Calculated properties

* Ta-doped Σ5 (001) twist grain boundary of fcc Ir, on Ir sites, solute coverage 1.35 atoms/nm²: r²SCAN shortest Ta-Ir distance 2.65 Å, Bader charge of the Ta solute 1.78 e, expansion normal to the boundary, relative to the clean one 0.01 Å
* the reaction WCl5(g) + 5/2 SiH4(g) → W(s) + 5/2 SiCl2(g) + 5 H2(g): rev-vdW-DF2 (remark: this method missed its lab check, putting depositions too far uphill) electronic reaction energy 0.21 eV, reaction free energy with each gas at 1 bar (200 °C) -2.49 eV, reaction free energy with each gas at 1 bar (300 °C) -3.00 eV, reaction free energy with each gas at 1 bar (400 °C) -3.51 eV
* amorphous In-Zn oxide (In:Zn = 1:2), Zn atom (neighbours O at 1.90, 1.91 and 1.93 Å; nearest metal Zn at 2.97 Å; 2.21 Å from the defect) at an O vacancy (charge +2; the missing O was bonded to 3 In and 1 Zn; nearest metals In at 2.2 Å, Zn at 2.2 Å, In at 2.5 Å, In at 2.5 Å and Zn at 3.2 Å): HSE06 ΔSCF on r2SCAN geometries (remark: not checked against measurements; a learned potential made the glass; includes a lasting rearrangement of the glass; without the cell's charged background, about 0.2 eV higher per unit of positive charge) core-level Zn 2p binding-energy shift (relative to its element's mean in the defect-free film) 0.71 eV
* fluorinated (-111) facet of m-HfO2 carrying 18.3 F per square nanometre, top Hf atom (originally bonded to 6 F; already out on the surface, 6.3 Å from its lattice site) carrying 1 Br (the surface has 1 F fewer), rebuilt surface structure, A_cell = 1.31 nm²: r2SCAN+rVV10 (remark: the surface has many rebuilt forms, and lower ones may exist; the surface is metastable, as it has a lower form) Bader charge of the Hf atom 2.74 e, outward displacement of the Hf atom -0.01 Å, length of the Hf atom's shortest bond to the surface 2.19 Å, number of the Hf atom's remaining bonds to the surface 3
* V at the Ru/TiN coincidence phase boundary, (0001) plane of Ru against the Ti-terminated (111) plane of TiN, one solute atom per 1.01 nm², with TiN strained 0.3% and 0.3% to fit a 16:13 surface-cell match at 13.9° rotation: RPBE (remark: the same calculation in r2SCAN missed its lab check; an idealized interface, with no sites tried inside the TiN; the conductor would break within itself first) Rice-Wang change in the work of separation per solute atom (negative if embrittling) (solute on the Ru fracture surface) -0.41 eV
* a shorted capacitor of polar (Pca21) HfO2 (001) between Ti-ended TiN(111) electrodes, 8 cation planes thick, rock-salt TiN strained to fit the film, abrupt single-domain model, polarization counted from cubic fluorite, polarized from bottom to top, with one O moved from the film's outermost layer into the electrode at the top interface, one per 79 Å², neutral cell, planes counted from the interface that the polarization points away from: r2SCAN+rVV10 (remark: not checked against measurements; an electrode reconstructed; the defect may be spread over several sites) out-of-plane polar cation-anion offset in cation plane 2 0.27 Å, out-of-plane polar cation-anion offset in cation plane 3 0.28 Å, out-of-plane polar cation-anion offset in cation plane 4 0.28 Å, out-of-plane polar cation-anion offset in cation plane 5 0.29 Å, out-of-plane polar cation-anion offset in cation plane 6 0.28 Å, out-of-plane polar cation-anion offset in cation plane 7 0.28 Å
* GaN(0001) with 75% NH2 and 25% NH3 on the top-layer Ga sites, O atom (in C5HF6O2, which has no bond to the surface; bonded to C; accepting an H bond from N; one of 2 alike) of reacted hexafluoroacetylacetone (enol) (split into C5HF6O2 (with no bond to the surface) and H (on N)), surface coverage 0.95 nm⁻²: r2SCAN on r2SCAN+rVV10 geometries (remark: the slab has an unscreened polarization field; other products may be lower) Bader charge of O (ground state) -1.17 e, Bader charge of O (with the core hole, counting its charge) -0.71 e, adsorbate's gain of Bader electrons with the core hole (which overstates the charge transfer) 0.09
* amorphous oxide with a metal composition of In:Ga:Zn = 1:1:2, Ga atom (bonded to 4 O and 1 H; to 5 O without the defect; 2.02 Å from the defect) at an O vacancy with one H 3.1 Å away (charge -1; as H on metal; the missing O was bonded to 1 In, 1 Ga and 2 Zn; the metals nearest to the vacant site are In at 1.7 Å, In at 2.1 Å, Zn at 2.2 Å, Ga at 2.7 Å and Zn at 3.2 Å): r²SCAN (remark: not checked against measurements; a learned potential made the glass; metals trap two of the electrons, and in HSE06 such forms are almost never as stable as charge +1; includes a lasting rearrangement of the glass; without the cell's charged background, about 0.2 eV higher per unit of positive charge; with the core hole its sign may differ) initial-state Ga 1s binding-energy shift (relative to its element's mean in the defect-free film) -0.04 eV, initial-state Ga 1s binding-energy shift (relative to the same atom without the defect) 0.33 eV
* Zn diffusion along the (21-31) twin boundary in hcp Ru: PBEsol (remark: the same calculation in r2SCAN missed its lab check) energy of the substitutional Zn above the most stable state of Zn there 0.00 eV, energy of the pair of substitutional Zn and a vacancy on Ru sites above the most stable state of Zn there 1.12 eV, energy of the Zn interstitial or interstitialcy above the most stable state of Zn there 1.21 eV
* gas-phase reaction Ta(CH3)3Cl2 + N2H4 → Ta(NH2NH)(CH3)2Cl2 + CH4: ωB97X-D3(BJ) activation entropy at 298 K and 1 bar (from separated reactants, singlet path) -206.6 J/(mol K), zero-point contribution to the activation enthalpy (from separated reactants, singlet path) 5.5 kJ/mol
* adsorbate-free Mo (110) facet, W atom (bonded to 5 Cl, and to 2 Mo of the surface) of intact adsorbed WCl5, surface coverage 0.89 nm⁻²: r2SCAN ΔSCF on r2SCAN+rVV10 geometries (remark: not checked against measurements; at best metastable, as a reacted form is lower; less sure for a transition metal in a compound) core-level W 4f7/2 binding-energy shift (relative to W bonded to 6 F in gaseous WF6, after adding the adsorbate-free surface's work function) -9.63 eV, initial-state part of the W 4f7/2 shift (relative to W bonded to 6 F in gaseous WF6, after adding the adsorbate-free surface's work function) -5.15 eV, final-state (screening) part of the W 4f7/2 shift (relative to W bonded to 6 F in gaseous WF6, after adding the adsorbate-free surface's work function) -4.48 eV
* amorphous In-Ga-Zn oxide (In:Ga:Zn = 2:3:1), O atom (bonded to 1 In and 2 Ga; to 2 In and 2 Ga without the defect; 3.85 Å from the defect) at an O vacancy (charge +2; the missing O was bonded to 2 In and 1 Ga; nearest metals In at 2.1 Å, In at 2.4 Å, Ga at 2.8 Å, Ga at 3.1 Å and Zn at 3.3 Å): LAK on r2SCAN geometries (remark: such values missed their lab check; a learned potential made the glass; includes a lasting rearrangement of the glass) quadrupole coupling C_Q of ¹⁷O 4.69 MHz